Formula	System	Theory	Remark	Result
non-crystalline In2O3	reaction In-O + NH3 → In-NH2 + H-O of one molecule with one In-O bond, at one 2.15 Å bond picked for a low product, with the attacked In bonded to 6 O, and the leaving O to 4 In at angles of 95°, 103° and 124° to the bond	r²SCAN+rVV10	barely checked against measurements; a learned potential made the glass; other bonds change too; probably about 0.2 eV too low, to judge by coupled cluster on molecules; the search is unsure in glasses with a metal; leaves out any barrier to the bond's final parting	transition-state energy (relative to the free gas and the empty glass) 1.70 eV; activation barrier (from the molecule's lowest state beside the bond) 0.86 eV
amorphous LaAlO3	reaction Al-O + H2O → Al-OH + H-O of one molecule with one Al-O bond, at one 1.76 Å bond picked for a low transition state and for a low product, with the attacked Al bonded to 4 O, and the leaving O to 2 Al and 1 La at angles of 95° and 121° to the bond	PBE0-D3(BJ) on r²SCAN+rVV10 geometries	barely checked against measurements; a learned potential made the glass; other bonds change too; probably about 0.2 eV too low, to judge by coupled cluster on molecules; the search is unsure in glasses with a metal; the attacked bond doesn't fully break; the energy may include a settling of the glass	transition-state energy (relative to the free gas and the empty glass) -0.39 eV
OSG (SiCOH) with one methyl group per three Si atoms (modeled as Si30C10O55H30)	reaction Si-O + H2S → Si-SH + H-O of one molecule with one Si-O bond, at one 1.63 Å bond picked for a low transition state, with the attacked Si bonded to 4 O, and the leaving O to 2 Si at an angle of 126° to the bond	r²SCAN on r²SCAN+rVV10 geometries	barely checked against measurements; the glass is a bond-switching model; probably about 0.2 eV too low, to judge by coupled cluster on molecules	transition-state energy (relative to the free gas and the empty glass) 1.51 eV; activation barrier (from the molecule's lowest state beside the bond) 1.73 eV
a-Si:H with 10 at.% H (H12Si108 model)	reaction Si-H + CH3OH → Si-OCH3 + H2 of one molecule with one Si-H bond, at one 1.49 Å bond picked for a low product, with the attacked Si bonded to 1 H and 3 Si, and the leaving H to 1 Si	PBE0-D3(BJ) on r²SCAN+rVV10 geometries	barely checked against measurements; a learned potential made the glass; some cells of the glass have a lower form; probably about 0.2 eV too low, to judge by coupled cluster on molecules	transition-state energy (relative to the free gas and the empty glass) 1.21 eV
Si22C22O33H66 model of organosilicate glass (SiCOH) with a methyl-to-silicon ratio of 1	reaction Si-O + H2S → Si-SH + H-O of one molecule with one Si-O bond, at one 1.62 Å bond picked as typical, with the attacked Si bonded to 3 O and 1 C, and the leaving O to 2 Si at an angle of 148° to the bond	rev-vdW-DF2 on r²SCAN+rVV10 geometries	barely checked against measurements; the glass is a bond-switching model; probably about 0.2 eV too low, to judge by coupled cluster on molecules	transition-state energy (relative to the free gas and the empty glass) 1.66 eV; activation barrier (from the molecule's lowest state beside the bond) 2.05 eV
amorphous SiO2 with one OH group to six Si (modelled as Si36O75H6)	reaction Si-OH + HBr → Si-Br + H2O of one molecule with one Si-OH bond, at one 1.61 Å bond picked as typical, with the attacked Si bonded to 4 O, and the leaving O to 1 H and 1 Si at an angle of 125° to the bond	PBE0-D3(BJ) on r²SCAN+rVV10 geometries	barely checked against measurements; the glass is a bond-switching model; probably about 0.2 eV too low, to judge by coupled cluster on molecules; a higher saddle may lie on the way	transition-state energy (relative to the free gas and the empty glass) 1.06 eV; activation barrier (from the molecule's lowest state beside the bond) 1.41 eV
non-crystalline Zn2SiO4	reaction Zn-O + H2 → Zn-H + H-O of one molecule with one Zn-O bond, at one 2.07 Å bond picked as typical, with the attacked Zn bonded to 5 O, and the leaving O to 1 Si and 3 Zn at angles of 96°, 117° and 121° to the bond	r²SCAN on r²SCAN+rVV10 geometries	barely checked against measurements; a learned potential made the glass; probably about 0.2 eV too low, to judge by coupled cluster on molecules; the search is unsure in glasses with a metal; reducing the cations instead may be far more favourable; a higher saddle may lie on the way	transition-state energy (relative to the free gas and the empty glass) 1.94 eV; activation barrier (from the molecule's lowest state beside the bond) 1.03 eV
non-crystalline SiC hydrogenated to 42 at.% H (cell formula Si40C44H60)	reaction Si-H + H2S → Si-SH + H2 of one molecule with one Si-H bond, at one 1.49 Å bond picked as typical, with the attacked Si bonded to 2 H and 2 C, and the leaving H to 1 Si	PBE0-D3(BJ) on r²SCAN+rVV10 geometries	barely checked against measurements; the glass is a bond-switching model; probably about 0.2 eV too low, to judge by coupled cluster on molecules	transition-state energy (relative to the free gas and the empty glass) 2.20 eV; activation barrier (from the molecule's lowest state beside the bond) 2.03 eV
BPSG dielectric containing three boron and two phosphorus atoms per 14 silicon atoms (represented by Si28B6P4O75)	reaction Si-O + HBr → Si-Br + H-O of one molecule with one Si-O bond, at one 1.63 Å bond picked as typical, with the attacked Si bonded to 4 O, and the leaving O to 2 Si at an angle of 141° to the bond	r²SCAN on r²SCAN+rVV10 geometries	barely checked against measurements; the glass is a bond-switching model; probably about 0.2 eV too low, to judge by coupled cluster on molecules	transition-state energy (relative to the free gas and the empty glass) 2.09 eV; activation barrier (from the molecule's lowest state beside the bond) 1.84 eV
non-crystalline Al2SiO5	reaction Si-O + H2 → Si-H + H-O of one molecule with one Si-O bond, at one 1.62 Å bond picked as typical, with the attacked Si bonded to 5 O, and the leaving O to 1 Si and 2 Al at angles of 93° and 132° to the bond	r²SCAN on r²SCAN+rVV10 geometries	barely checked against measurements; a learned potential made the glass; other bonds change too; probably about 0.2 eV too low, to judge by coupled cluster on molecules; the search is unsure in glasses with a metal; the attacked bond doesn't fully break	transition-state energy (relative to the free gas and the empty glass) 2.77 eV; activation barrier (from the molecule's lowest state beside the bond) 2.46 eV
non-crystalline InGaZnO4	reaction Ga-O + NH3 → Ga-NH2 + H-O of one molecule with one Ga-O bond, at one 2 Å bond picked for a low transition state, with the attacked Ga bonded to 5 O, and the leaving O to 2 Ga and 2 In at angles of 93°, 100° and 121° to the bond	rev-vdW-DF2 on r²SCAN+rVV10 geometries	barely checked against measurements; a learned potential made the glass; other bonds change too; probably about 0.2 eV too low, to judge by coupled cluster on molecules; the search is unsure in glasses with a metal; the attacked bond doesn't fully break	transition-state energy (relative to the free gas and the empty glass) 0.50 eV
non-crystalline Hf2Si2O5N2	reaction Hf-O + NH3 → Hf-NH2 + H-O of one molecule with one Hf-O bond, at one 2.02 Å bond picked for a low transition state, with the attacked Hf bonded to 6 O, and the leaving O to 2 Hf at an angle of 104° to the bond	rev-vdW-DF2 on r²SCAN+rVV10 geometries	barely checked against measurements; a learned potential made the glass; other bonds change too; probably about 0.2 eV too low, to judge by coupled cluster on molecules; the search is unsure in glasses with a metal; includes a lasting rearrangement of the glass	transition-state energy (relative to the free gas and the empty glass) 0.13 eV